DFT results

formula  space group  case  theory  remark  vertical luminescence energy for conduction-band electron capture, initial defect charge +1 [eV]  E<sub>opt</sub> (vertical), electron photoionization to the conduction band from charge 0 [eV]  vertical PL energy, valence band hole captured by the defect at q = 0 [eV]  vertical hole photoionization energy of the defect in charge state +1 [eV]
β-Si3N4  P63/m  Ti on Si's site next to a vacancy of N, on the N site with 3 Si neighbours at a mean 1.73 Å, net spin 0 μB at charge +1 and 1 μB at charge 0  DD-r2SCAN  such values missed their lab check  3.82  5.47  1.48  3.13